Simulation summary

| Formula | Symmetry | System | Functional | Remark | Result |
|---|---|---|---|---|---|
| (111) Cs2MnBr6 surface | Fm-3m | 12.2 Å thick layer | BLYP | - | IP 5.41 eV |
| Sc4Hf3TaN8 | R-3m | substitutional S on the N site (next to 3 Hf and 3 Sc), site fraction 1/16 | DFT (r2SCAN) | - | average DOS within approximately ±0.4 eV of the Fermi level 0.261 states/eV per atom |
| wolframite-type ScTaO4 | P2/c | Pt substituting for Sc, 1 in 4 | DFT (r2SCAN) | - | total spin moment per cell 1 μ_B; maximum atom-resolved spin moment 0.566 μ_B |
| Ti6Pt7Al16 | Fm-3m | substitutional Zr on the Ti site, site fraction 1/6 | DFT (PBEsol) | - | average DOS within approximately ±0.4 eV of the Fermi level 0.331 states/eV per atom |
| (11-20) ZnMoF6 surface | R-3 | 5.2 Å thick layer | HSE12s | - | IP 8.19 eV |
| Pd2NiSn4 | R-3m | - | hybrid DFT (HSE06) | doubtful: it includes the strain energy of another functional's geometry | heat of formation -0.42 eV/atom |
| CaV3Sb4 | Fmmm | Sn substituting for Sb (6-fold site), 1 in 16 | DFT (LDA) | - | average DOS within approximately ±0.4 eV of the Fermi level 0.773 states/eV per atom |
| Al8P7As | Pm | neutral As self-interstitial, 32-atom host supercell, chemical potentials taken from the elemental phases | r2SCAN+D4 | - | E_form 4.41 eV |
| Ge4C | P-1 | substitutional In on the Ge site (site 4 of 4), site fraction 1/24 | PET-OMat-S (machine-learned potential) | - | substitutional energy 1.04 eV |
| Y2InGaAl3N7 | Cm | - | mBJ | doubtful | hole effective mass (harmonic mean over directions) 3.089 m0 |
| (010) BaWN3 surface | C2/m | 7.7 Å thick layer | DFT (r2SCAN) | - | IP 2.92 eV |
| PbZnO2 | P4mm | sheet, 2 layers | r2SCAN+rVV10 | doubtful | IP 3.96 eV |
| GaAlB2P4 | Cm | - | DFT (PBEsol) | - | hole effective mass (harmonic mean over directions) 0.292 m0; Hill-averaged shear modulus G_H 79.95 GPa; modulus of elasticity (Hill average) 195.1 GPa; Poisson's ratio (Voigt–Reuss–Hill average) 0.220; theoretical Vickers hardness (H_v, empirical model) 12.07 GPa |
| (010) double perovskite Ca2ScSbO6 surface | - | 5.6 Å thick layer | DFT (LDA) | - | IP 5.63 eV |
| ScPtGa | P-62m | - | hybrid DFT (HSE06) | - | average DOS within approximately ±0.4 eV of the Fermi level 0.464 states/eV per atom; Hill-averaged shear modulus G_H 52.90 GPa; modulus of elasticity (Hill average) 140.4 GPa; second-order elastic constant C11 228.6 GPa; second-order elastic constant C12 103.3 GPa; second-order elastic constant C13 108.7 GPa |
| Li3BaTa4O12 | Im-3 | neutral vacant Li site, 40-atom host supercell, chemical potentials taken from the elemental phases | DFT (LDA) | doubtful: it includes the strain energy of another functional's geometry | E_form 1.91 eV |
| Zr4N | Pm-3m | substitutional O on the N site, site fraction 1/8 | DFT (r2SCAN) | - | lattice parameter a 4.562 Å; mean dopant-site bond length (CN = 6) 2.305 Å; volumetric strain based on volume per atom -0.153 % |
| K3RbCl8F4 | I4/mmm | - | DFT (r2SCAN) | doubtful | hole effective mass (harmonic mean over directions) 2.186 m0 |
| (100) Pu2Pt2In surface | P4/mbm | 3.8 Å thick layer | DFT (PBEsol) | not the ground state | average DOS within approximately ±0.2 eV of the Fermi level 4.194 states/eV per atom; spin polarization ratio near the Fermi energy 91.17 % |
| Pd2Te | - | (001) film, film thickness ~12 Å | DFT (PBEsol) | - | average DOS within approximately ±0.2 eV of the Fermi level 0.560 states/eV per atom |
| Fr2GeP2 | Ibam | Nb substituting for Ge, 10% Nb | DFT (PBEsol) | doubtful | calculated largest energy gap near the Fermi level 0.629 eV |
| IrNiCuAl | F-43m | - | DFT (PBEsol) | - | average DOS within approximately ±0.2 eV of the Fermi level 0.483 states/eV per atom; Fermi-surface average of v_F 4.217 10⁵ m/s; Hill-averaged shear modulus G_H 67.80 GPa; modulus of elasticity (Hill average) 184.2 GPa; second-order elastic constant C11 250.7 GPa; second-order elastic constant C12 200.5 GPa |
| Ti3Sn | Pm-3m | substitutional Mn on the Ti site, site fraction 1/24 | DFT (r2SCAN) | doubtful: the cells may be in different spin or electronic states, so their differences needn't come from the stated change | mean dopant-site bond length (CN = 12) 2.927 Å; volumetric strain based on volume per atom 1.123 % |
| Y2VIr3 | R-3m | neutral vacant Y site, 24-atom host supercell, chemical potentials taken from the elemental phases | DFT (r2SCAN) | - | E_form 3.34 eV |